Formula & Symmetry & Case & Functional & Remark & Result \\
\hline
Sn2O3 & C2/m & - & LDA & - & calculated direct band gap 1.232 eV \\
B$_{4}$N$_{3}$P & No. 38 & neutral P$_{\mathrm{B}}$ center (next to 2 N), vs. pure elements, 64 atoms/cell & rMS-RPBEl & doubtful: it includes the strain energy of another functional's geometry & formation energy E$_{f}$ 6.21 eV \\
Sc2GaAl2N5 & R-3m & neutral Sc-on-Al antisite, 40-atom cell, from the pure elements & HSE06 & doubtful: it includes the strain energy of another functional's geometry & formation energy E$_{f}$ -1.38 eV \\
LaPdIn$_{2}$ & - & (001)-oriented film, film thickness ~11 Å & HSE06 & - & WF 3.87 eV \\
Sn$_{3}$S$_{4}$Se$_{2}$ & - & atomically thin sheet & r²SCAN+D3(BJ) & doubtful & electron affinity (EA) 5.09 eV \\
NiHfAs$_{2}$ (100) & No. 129 & 3.8 Å thick & r²SCAN+rVV10 & - & mean density of states in a window of roughly ±0.2 eV centred on E$_{F}$ 0.646 states/eV per atom \\
Pd$_{2}$TeSe$_{6}$ & No. 162 & - & r2SCAN & - & mean density of states in a window of roughly ±0.2 eV centred on E$_{F}$ 0.432 states/eV per atom \\
La$_{5}$Ni$_{2}$Sb & No. 69 & Bi$_{\mathrm{Sb}}$ center, site fraction 1/4 & PET-OMat-S (machine-learned potential) & - & substitutional energy 0.56 eV \\
Cs2Au2SnS4 & C2/c & Bi substituting for Sn, 1 in 4 & HSE06 & - & calculated largest E$_{g}$ near the Fermi energy 1.448 eV; calculated occupied-unoccupied gap 0.768 eV; total magnetization of the cell 1 μB; largest local spin magnetic moment μ$_{spin}$ 0.165 μB \\
NbMo$_{3}$W$_{2}$CN$_{5}$ & No. 6 & - & PET-MAD-S 1.6 (machine-learned potential) & - & B$_{0}$ 283 GPa \\
ordered Ta$_{0.5}$Nb$_{0.5}$W (110) & No. 225 & 4.5 Å thick & HISS & - & WF 4.80 eV \\
Sn2Si3 & I-4m2 & B substituting for Si (site 1 of 3), 16.7% B & r2SCAN & - & a-axis lattice constant 4.008 Å; c lattice constant 29.48 Å; average distance from the dopant site to its 4 nearest neighbors 2.276 Å; relative variation of the volume per atom -7.717 % \\
ScIrO4 & P21/c & (001) surface, 3.5 Å film & r2SCAN & - & electron affinity (EA) 5.55 eV \\
IrAsTe & No. 198 & - & MS2 & - & median photon energy hν for optical transitions 3.617 eV \\
Cu$_{2}$SnS$_{3}$ & No. 44 & - & r²SCAN+SOC & - & mean density of states in a window of roughly ±0.2 eV centred on E$_{F}$ 0.043 states/eV per atom \\
TiSiO$_{4}$ & No. 186 & - & vdW-DF-C09 & - & calculated energy gap 4.14 eV \\
ScUCo$_{3}$Ge & No. 186 & - & PBEsol+SOC & - & calculated energy gap 0.00 eV \\
FrVTe$_{2}$ & No. 15 & - & HISS & - & calculated energy gap 0.33 eV \\
CaYPd$_{6}$ & No. 187 & neutral Y$_{\mathrm{i}}$ center, vs. pure elements, 24 atoms/cell & PBEsol & doubtful: the cell, or its vacuum, may be too small for this result & formation energy E$_{f}$ 1.86 eV \\
CoPdNi$_{5}$ & No. 107 & - & PBEsol & - & a-axis lattice constant 2.518 Å; c lattice constant 24.43 Å \\
Hf$_{4}$AuS$_{8}$ & No. 119 & neutral Au$_{\mathrm{i}}$ center, vs. pure elements, 26 atoms/cell & OFR2 & doubtful: it includes the strain energy of another functional's geometry & formation energy E$_{f}$ 1.19 eV \\
Mg2PtPd3 & Cmmm & (010) surface, 6.1 Å film & HSE06 & - & mean density of states in a window of roughly ±0.2 eV centred on E$_{F}$ 0.435 states/eV per atom \\
CaCu3Ir4O12 & Im-3 & Ga substituting for Cu, 1 in 6 & r2SCAN & - & a-axis lattice constant 7.439 Å; average distance from the dopant site to its 4 nearest neighbors 1.916 Å; relative variation of the volume per atom -0.276 % \\
Au2Ga5 & - & (001) film, about 10 Å thick (on the ordered crystal's own axes) & HISS & - & WF 4.35 eV \\
Y$_{3}$NiSn$_{5}$ & No. 189 & - & r2SCAN & - & enthalpy of formation -0.58 eV atom⁻¹ \\
ScHCl & No. 166 & W$_{\mathrm{Sc}}$ center, site fraction 1/8 & rVV10 & - & substitutional energy 5.47 eV \\
Hf$_{2}$ZrS$_{4}$Se$_{2}$ & - & neutral V$_{\mathrm{Zr}}$ center in a sheet, vs. pure elements, 36 atoms/cell & SCAN & doubtful: it includes the strain energy of another functional's geometry & formation energy E$_{f}$ 8.19 eV \\
TiSSe & - & atomically thin sheet & PBEsol & - & WF 5.48 eV \\
Rh2O3(II)-type Fe$_{2}$O$_{3}$ & - & P$_{\mathrm{O}}$ center (site 1 of 2), site fraction 1/24 & PBEsol & - & mean density of states in a window of roughly ±0.4 eV centred on E$_{F}$ 0.808 states/eV per atom; near-E$_{F}$ spin polarization -75.57 %; total magnetization of the cell 16.98 μB; largest local spin magnetic moment μ$_{spin}$ 1.160 μB \\
NbPt2 & Immm & - & HSE06 & - & mean density of states in a window of roughly ±0.4 eV centred on E$_{F}$ 0.426 states/eV per atom \\
Y6RhTe2 & P31m & Cl substituting for Te, 1 in 6 & TM & doubtful: it includes the strain energy of another functional's geometry & substitutional energy 1.11 eV \\
Ba$_{2}$SrZr$_{2}$PbO$_{9}$ & No. 164 & - & SCAN & - & enthalpy of formation -3.10 eV atom⁻¹ \\